crystal & space group & functional & remark & result & observed \\
\hline
monoclinic IrV$_{3}$O$_{9}$ & No. 15 & HSE06 & - & high-frequency dielectric constant ε$_{∞}$ 5.66; index of refraction (n) 2.38; birefringence Δn 0.066; electronic zero-frequency reflectivity R(0) 0.166; electronic part of the polarisability (α$_{el}$) 29.0 Å³ per formula unit & - \\
tetragonal La$_{2}$Hf$_{2}$O$_{5}$Te$_{2}$ & No. 139 & HSE06 & - & high-frequency dielectric constant ε$_{∞}$ 5.77; index of refraction (n) 2.40; birefringence Δn 0.198; electronic zero-frequency reflectivity R(0) 0.170; electronic part of the polarisability (α$_{el}$) 32.8 Å³ per formula unit & - \\
cubic silica & No. 217 & HSE06 & - & high-frequency dielectric constant ε$_{∞}$ 1.86; index of refraction (n) 1.36; birefringence Δn 0.000; electronic zero-frequency reflectivity R(0) 0.024; electronic part of the polarisability (α$_{el}$) 3.00 Å³ per formula unit & SiO2 (amorphous): electronic permittivity = 2.13; SiO2 (quartz (amethyst), P3121): size of the birefringence = 0.009 (single crystal); SiO2 (quartz, P3121): refractive index = 1.552 (single crystal, at 515 nm) \\
monoclinic silver cyanate & No. 11 & HSE06 & - & high-frequency dielectric constant ε$_{∞}$ 3.28; index of refraction (n) 1.81; birefringence Δn 0.343; electronic zero-frequency reflectivity R(0) 0.083; electronic part of the polarisability (α$_{el}$) 5.78 Å³ per formula unit & - \\
orthorhombic CaCu$_{2}$O$_{3}$ & No. 59 & PBEsol+U & - & high-frequency dielectric constant ε$_{∞}$ 7.89; ionic dielectric constant 6.08; index of refraction (n) 2.81; birefringence Δn 1.666; electronic zero-frequency reflectivity R(0) 0.226; electronic part of the polarisability (α$_{el}$) 11.9 Å³ per formula unit & - \\
half-Heusler HfPdSn & - & HSE06 & - & high-frequency dielectric constant ε$_{∞}$ 16.5; index of refraction (n) 4.06; birefringence Δn 0.000; electronic zero-frequency reflectivity R(0) 0.366; electronic part of the polarisability (α$_{el}$) 12.6 Å³ per formula unit & - \\
trigonal GaNbF$_{6}$ & No. 149 & HSE06 & - & high-frequency dielectric constant ε$_{∞}$ 2.42; index of refraction (n) 1.56; birefringence Δn 0.058; electronic zero-frequency reflectivity R(0) 0.047; electronic part of the polarisability (α$_{el}$) 10.8 Å³ per formula unit & - \\
Ba2Mg2MnF10 & C2/m & HSE06 & - & high-frequency dielectric constant ε$_{∞}$ 2.23; index of refraction (n) 1.49; birefringence Δn 0.010; electronic zero-frequency reflectivity R(0) 0.039; electronic part of the polarisability (α$_{el}$) 14.3 Å³ per formula unit & - \\
tetragonal potassium tetrabromopalladate(II) & No. 123 & r2SCAN and r2SCAN+rVV10 & - & high-frequency dielectric constant ε$_{∞}$ 3.07; ionic dielectric constant 1.90; index of refraction (n) 1.75; birefringence Δn 0.227; electronic zero-frequency reflectivity R(0) 0.075; electronic part of the polarisability (α$_{el}$) 22.2 Å³ per formula unit & - \\
cubic NbPtGa & No. 216 & r²SCAN & - & high-frequency dielectric constant ε$_{∞}$ 22.9; ionic dielectric constant 6.31; index of refraction (n) 4.79; birefringence Δn 0.000; electronic zero-frequency reflectivity R(0) 0.428; electronic part of the polarisability (α$_{el}$) 11.5 Å³ per formula unit & - \\
catamarcaite (Cu$_{6}$GeWS$_{8}$) & - & HSE06 & - & high-frequency dielectric constant ε$_{∞}$ 6.21; index of refraction (n) 2.49; birefringence Δn 0.014; electronic zero-frequency reflectivity R(0) 0.183; electronic part of the polarisability (α$_{el}$) 45.8 Å³ per formula unit & - \\
trigonal Ba$_{3}$SrSi$_{2}$O$_{8}$ & No. 164 & r²SCAN & has imaginary modes & high-frequency dielectric constant ε$_{∞}$ 3.25; index of refraction (n) 1.80; birefringence Δn 0.051; electronic zero-frequency reflectivity R(0) 0.082; electronic part of the polarisability (α$_{el}$) 22.9 Å³ per formula unit; highest polar LO phonon frequency 1054 1/cm & - \\
monoclinic Fe$_{2}$Se$_{3}$S & No. 6 & r²SCAN & - & high-frequency dielectric constant ε$_{∞}$ 17.8; ionic dielectric constant 4.96; index of refraction (n) 4.22; birefringence Δn 0.549; electronic zero-frequency reflectivity R(0) 0.380; electronic part of the polarisability (α$_{el}$) 19.1 Å³ per formula unit & - \\
monoclinic silver selenite & No. 14 & r²SCAN & - & high-frequency dielectric constant ε$_{∞}$ 4.55; ionic dielectric constant 5.40; index of refraction (n) 2.13; birefringence Δn 0.079; electronic zero-frequency reflectivity R(0) 0.131; electronic part of the polarisability (α$_{el}$) 11.3 Å³ per formula unit & - \\
Cu2MgSiSe4 & I-42m & HSE06 & - & high-frequency dielectric constant ε$_{∞}$ 6.43; index of refraction (n) 2.54; birefringence Δn 0.098; electronic zero-frequency reflectivity R(0) 0.189; electronic part of the polarisability (α$_{el}$) 27.0 Å³ per formula unit & - \\
orthorhombic Bi$_{3}$NbO$_{7}$ & No. 20 & r²SCAN & has imaginary modes & high-frequency dielectric constant ε$_{∞}$ 6.34; index of refraction (n) 2.52; birefringence Δn 0.059; electronic zero-frequency reflectivity R(0) 0.186; electronic part of the polarisability (α$_{el}$) 25.0 Å³ per formula unit; highest polar LO phonon frequency 829 1/cm & - \\